Compound & System & Functional & Remark & Result \\
\hline
α-cristobalite SiO$_{2}$(101) surface with 2.4 OSi(CH3)3 and 2.4 OH groups per nm² & C atom (in C5H10O2; bonded to 2 O and C, and to C of the surface) of reacted tBuCOOH (turned into C6H13O2 (with CH3 from the slab, on Si)), adsorbate coverage of 0.61 per nm² & PBEsol ΔSCF on r2SCAN+rVV10 geometries & not checked against measurements; one of several forms of this termination; other products may be lower & core-level C 1s binding-energy shift (relative to C bonded to 2 O and C in gaseous tBuCOOH) -1.54 eV \\
Ru(0001) surface with a 1/4 ML p(2×2) oxygen adlayer in hcp hollow sites & C atom (bonded to 3 H and C; one of 3 alike) of intact adsorbed tBuCOOH, adsorbate coverage of 0.99 per nm² & PBEsol ΔSCF on r2SCAN+rVV10 geometries & not checked against measurements; the hole is probably overscreened in this small cell; a charge-transfer final state, so the main line may lie higher & core-level C 1s binding-energy shift (relative to C bonded to 3 H and C in gaseous tBuCOOH, after adding the adsorbate-free surface's work function) 0.22 eV \\